Formula, Symmetry, Case, Method, Remark, Result, experiment
HfTi2V3N6, C2/m, -, r2SCAN, -, cell length a 9.817 Å; b 3.002 Å; lattice parameter c 8.490 Å; D_calc 7.469 g cm⁻³; nearest-neighbor distance averaged over all atoms 2.063 Å; lattice parameter β (conventional cell) 114.7 °, -
K₂CdSiSe₄, I-4, uniaxial strain ∥ [110]: +0.5%, PET-OMAD-S (machine-learned potential), without LO-TO splitting, top zone-centre optical mode 407 1/cm, -
Cd3In, Immm, -0.8% uniaxial strain along [100], PBE+D3(BJ), -, cell volume per atom 23 Å³ per atom, -
NaTaS₃, R3c, -, r2SCAN, -, calculated direct band gap 1.342 eV, -
LiCl, Fm-3m, with the lattice vectors of LiBr, PBE+D3(BJ), -, average ε_∞ 2.775; static refractive index n(0) averaged over directions 1.666; extraordinary minus ordinary refractive index 0.000, "unstrained LiCl (Fm-3m): refractive index 1.662 (at 589 nm, 298 K); unstrained LiCl (rocksalt, Fm-3m): electronic permittivity 2.7 (long-wavelength electronic)"
InGa3P4, R3m, -, PBE, -, ΔE_f -0.3 eV per atom, -
Pb₅CdTe₆, C2/m, uniaxial strain ∥ [010]: +3%, GFN1-xTB (tight binding), -, cell volume per atom 30 Å³ per atom, -
GeSe, -, free-standing 2D crystal, HSE06@PBE, -, CBM depth below vacuum 3.2 eV, -
NbMo5IrPt, Pmm2, -, r2SCAN, -, calculated band-gap energy 0.0 eV, -
Al₄PAs₂Sb, Cm, -, optB86b-vdW, -, m_h* (harmonic average over directions) 0.240 m_e, -
SnWO₅, Pm, -, r2SCAN, doubtful, average electron effective mass 0.51 m_e, -
Y₃Fe₄Al₇, Immm, -, PBE, -, cell volume per atom 17 Å³ per atom, -
InAlSb₂, R3m, -, HSE06@PBE, -, calculated band-gap energy 0.8 eV, -
Hf₂PdH₂, I4/mmm, -1.5% (001) biaxial strain, PBE, -, calculated band-gap energy 0.0 eV, -
brownmillerite-type Sr₂In₂O₅, -, uniaxial strain ∥ [100]: +1.6%, TPSS, -, calculated band-gap energy 1.1 eV, -
Hf₂ZrSe₆, P-3m1, -2% (0001) biaxial strain, PBE+D3(BJ), -, elastic strain energy 8.668 meV atom⁻¹; avg. in-plane stress (+ = tension) -2.735 GPa, -